Simulation summary

crystal & space group & theory & result \\
\hline
ordered Rb$_{0.5}$Na$_{0.5}$Br & R$\bar{3}$m, rhombohedral & r2SCAN+rVV10 & distance to the next valence band 0.00 eV \\
CaNi$_{5}$Cu$_{7}$ & Imm2, orthorhombic & DFT-r2SCAN & nearest neighbours (Ni–Ni) 2.35 Å; nearest neighbours (Ni–Cu) 2.39 Å; nearest neighbours (Cu–Cu) 2.42 Å; nearest neighbours (Ca–Cu) 2.90 Å \\
C$_{7}$H$_{24}$NNaO$_{5}$S$_{2}$ & P$\bar{1}$, triclinic & r2SCAN+rVV10 & calculated least direct gap 2.95 eV \\
BaLa$_{2}$Ti$_{3}$O$_{10}$ & Cmcm, orthorhombic & DFT-r2SCAN & gap slope with pressure -3.3 meV/GPa; calculated gap slope with log volume 0.43 eV; calculated least direct gap slope with log volume 0.67 eV; hydrostatic bulk modulus 132 GPa \\
YOAt & P4/nmm, tetragonal & r2SCAN + SOC & valence spin splitting 0.00 meV; valence spin splitting coefficient α 0.00 eV Å; conduction spin splitting 0.00 meV; conduction spin splitting coefficient α 0.00 eV Å \\
MnGaO3 & Cmcm & r2SCAN+U & elastic constant (C44) 98.9 GPa; elastic constant (C55) 88.5 GPa; elastic constant (C66) 42.5 GPa \\
Pd$_{6}$AgGa & P4/mmm, tetragonal & DFT-r2SCAN & plasma frequency 5.41 eV; rms Fermi velocity 4.35 ×10⁵ m/s; resistivity times mean free path 8.96 ×10⁻¹⁶ Ω m²; lowest plasma frequency 5.29 eV; highest plasma frequency 5.64 eV; resistivity times mean free path along best axis 8.15 ×10⁻¹⁶ Ω m² \\
NaLiGa$_{2}$Cl$_{8}$ & I$\bar{4}$m2, tetragonal & r2SCAN+rVV10 & electron mass (in the ab plane) 0.64 m_e; electron mass (along c) 0.39 m_e \\